Computed values

With DFT-HSE06, we obtain for a W-site Co next to a Se-site O in an unsupported 2H-WSe2 monolayer (remark: such sites, shapes and spins missed their lab check) a Bader net charge on cobalt in charge state -1 of 0.89 e, a separation between the O atom and its closest neighbour, W, for q = -1 of 1.96 Å, a Bader net charge on oxygen in charge state -1 of -1.15 e, a total magnetic moment (spin only) in charge state -2 of 5 μB, a separation between the Co atom and its closest neighbour, O, for q = -2 of 2.18 Å and a Bader net charge on cobalt in charge state -2 of 0.93 e. With DFT-r2SCAN, we obtain for cobalt on the gallium site in CuAu-ordered GaAlAs2 (space group P-4m2, tetragonal) (alloy with ordered site occupancies) (remark: this charge state isn't settled) a net atomic charge of Co from Bader analysis, defect charge state 0 of 0.52 e.